* GeSi3C3Sn (Pm): PW91 electronic density of states near the Fermi level (within about 0.4 eV) 0.082 states/eV per atom
* Fe3Ga3N4Cl4 (Imm2), (001) in-plane biaxial strain of +2.4%: PBE electronic density of states near the Fermi level (within about 0.4 eV) 0.423 states/eV per atom, spin polarisation of the electronic states near the Fermi level -16.42 %, largest local magnetic moment (spin contribution) 3.312 μ_B
* MnAu (C2/m), -1% biaxial strain in the (100) plane: PBE electronic density of states near the Fermi level (within about 0.4 eV) 0.762 states/eV per atom, largest local magnetic moment (spin contribution) 3.605 μ_B; vs observed: unstrained MnAu (distorted CsCl type, P4/mmm): ordered moment = 3.5 μB (for Mn)
* MoGeSi (P21/m): PW91 electronic density of states near the Fermi level (within about 0.4 eV) 0.131 states/eV per atom
* violarite (FeNi2S4) (Fd-3m), -0.75% biaxial strain in the (111) plane: PBEsol electronic density of states near the Fermi level (within about 0.4 eV) 0.537 states/eV per atom, strain energy 1.075 meV per atom, mean biaxial stress (tension positive) -1.486 GPa
* InGaTeSe (P2/m), under uniaxial strain of -1.6% in the [001] direction: PBE electronic density of states near the Fermi level (within about 0.4 eV) 0.392 states/eV per atom, strain energy 0.776 meV per atom, stress along the uniaxial loading direction (positive for tension) -0.434 GPa
* HfTi3N2 (Pmn21), +2.4% biaxial strain in the (001) plane: PBEsol electronic density of states near the Fermi level (within about 0.4 eV) 0.540 states/eV per atom, strain energy 15.51 meV per atom, mean biaxial stress (tension positive) 8.077 GPa
* Si3C2Ge (P3m1), at 4.5 GPa: PBEsol electronic density of states near the Fermi level (within about 0.4 eV) 0.214 states/eV per atom
* MgMn2S4 (Fd-3m), -3% uniaxial strain along [110]: LDA electronic density of states near the Fermi level (within about 0.4 eV) 0.655 states/eV per atom, spin polarisation of the electronic states near the Fermi level -86.95 %, largest local magnetic moment (spin contribution) 1.946 μ_B, strain energy 3.882 meV per atom, stress along the uniaxial loading direction (positive for tension) -2.485 GPa
* Ge3NbO8 (P-4m2), on the lattice of Hf3NbO8: PBEsol electronic density of states near the Fermi level (within about 0.4 eV) 0.148 states/eV per atom
* hafnium platinum telluride HfPt3Te8 (C2/m): LDA electronic density of states near the Fermi level (within about 0.4 eV) 0.434 states/eV per atom
* niobium tungsten molybdenum selenide NbW2MoSe8 (P3m1), (0001) in-plane biaxial strain of -1.2%: PBE+D3(BJ) electronic density of states near the Fermi level (within about 0.4 eV) 0.230 states/eV per atom, strain energy 4.263 meV per atom, mean biaxial stress (tension positive) -2.727 GPa
* Nb4SSe7 (P3m1), -1% biaxial strain in the (0001) plane: GFN1-xTB (tight binding) electronic density of states near the Fermi level (within about 0.4 eV) 1.054 states/eV per atom, strain energy 0.845 meV per atom, mean biaxial stress (tension positive) -1.102 GPa
* WV2ReS8 (P-6m2): optB88-vdW electronic density of states near the Fermi level (within about 0.4 eV) 0.451 states/eV per atom, spin polarisation of the electronic states near the Fermi level -10.38 %, largest local magnetic moment (spin contribution) 0.741 μ_B
* Ti-Ta-Co-Cu compound TiTaCo8Cu2 (R3m), under uniaxial strain of -2% in the [0001] direction: vdW-DF-C09 electronic density of states near the Fermi level (within about 0.4 eV) 1.270 states/eV per atom, spin polarisation of the electronic states near the Fermi level -44.71 %, largest local magnetic moment (spin contribution) 0.946 μ_B
* barium rhodium vanadium oxide Ba3RhVO7 (I4mm): PBEsol electronic density of states near the Fermi level (within about 0.4 eV) 0.394 states/eV per atom, spin polarisation of the electronic states near the Fermi level -4.67 %, largest local magnetic moment (spin contribution) 0.169 μ_B
* ordered Mg0.5Hg0.5Te5 (C2/m): PBE electronic density of states near the Fermi level (within about 0.4 eV) 0.325 states/eV per atom
* Pd2SiO4 (Fd-3m): PBEsol electronic density of states near the Fermi level (within about 0.4 eV) 1.033 states/eV per atom
* ordered TiSi0.625Ge0.375 (Pm), +2% biaxial strain parallel to (001), zero out-of-plane strain: PBE electronic density of states near the Fermi level (within about 0.4 eV) 0.613 states/eV per atom
* hafnium tungsten niobium carbide HfW4NbC6 (P3m1): LDA (VWN) electronic density of states near the Fermi level (within about 0.4 eV) 0.430 states/eV per atom
* HfZrNb2O8 (P-4m2), -1% biaxial strain in the (001) plane: PBE (remark: doubtful: the average over energy may be far from the value at the Fermi level itself, and can even change the other way) electronic density of states near the Fermi level (within about 0.4 eV) 0.524 states/eV per atom
* tungsten rhenium oxide WReO6 (I4/mmm): r2SCAN (remark: doubtful: the k-mesh, or the interpolation on it, may be too coarse) electronic density of states near the Fermi level (within about 0.4 eV) 0.150 states/eV per atom
* Chevrel-phase Mo6PbS8: MS2 (remark: doubtful) electronic density of states near the Fermi level (within about 0.4 eV) 0.467 states/eV per atom
* La3Ta2N3O4 (I-4m2): r2SCAN electronic density of states near the Fermi level (within about 0.4 eV) 0.257 states/eV per atom